First-principles data

Task: estimate the r2SCAN+rVV10 result for the (010) surface of MgZnSe2 (space group Pmn21).
Answer: E_vac − E_VBM 6.44 eV

Task: estimate the r2SCAN meta-GGA result for ilmenite O₃SnTi(0001).
Answer: E_vac − E_VBM 5.09 eV

Task: estimate the r2SCAN meta-GGA result for CaGeN₃NaSr(1 0 0) (space group No. 15).
Answer: E_vac − E_VBM 2.58 eV

Q: What does r2SCAN+rVV10 give for Ga₉Sb₁₃(0 1 0) (space group No. 38)?
A: The E_vac − E_VBM is 4.70 eV.

Task: estimate the r2SCAN meta-GGA result for O₅Si₂Tl₂(1 0 0) (space group No. 225).
Answer: E_vac − E_VBM 5.78 eV

Task: estimate the r2SCAN+rVV10 result for the (20-1) surface of KTlMoO4 (space group C2/m).
Answer: E_vac − E_VBM 6.05 eV

Q: What does r2SCAN meta-GGA give for the (001) surface of ZnAlON (space group P41212)?
A: The E_vac − E_VBM is 5.10 eV.

Q: What does r2SCAN meta-GGA give for h-BN-type magnesium oxide(0001)?
A: The E_vac − E_VBM is 5.72 eV.
When MgO (Fm-3m) is measured, the ionisation energy is 6.7 eV (MIES).

Task: estimate the r2SCAN+rVV10 result for MoS₂Te₂W(1 0 0) (space group No. 26).
Answer: E_vac − E_VBM 4.79 eV

Q: What does r2SCAN meta-GGA give for the (1 1 2) facet of pseudowollastonite (calcium metasilicate) (space group No. 15)?
A: The E_vac − E_VBM is 6.23 eV.

Q: What does r2SCAN meta-GGA give for Ca₄HfO₂₀Si₄Ti₃(1 1 1̄) (space group No. 2)?
A: The E_vac − E_VBM is 6.75 eV.

Task: estimate the DFT (PBEsol) result for O₁₁Sn₄W(1 0 0) (space group No. 2).
Answer: E_vac − E_VBM 7.92 eV

Q: What does r2SCAN meta-GGA give for the (101̄2) facet of VSe (vanadium monoselenide) (space group No. 194)?
A: The E_vac − E_VBM is 4.29 eV.

Q: What does r2SCAN meta-GGA give for the (1 0 0) facet of ZnMoO₄ (zinc molybdate) (space group No. 82)?
A: The E_vac − E_VBM is 8.40 eV.

Task: estimate the r2SCAN meta-GGA result for AsMgSbSn(0 0 1) (space group No. 24).
Answer: E_vac − E_VBM 5.06 eV

Q: What does r2SCAN meta-GGA give for the (010) surface of MgAlSiP3 (space group Cm)?
A: The E_vac − E_VBM is 5.73 eV.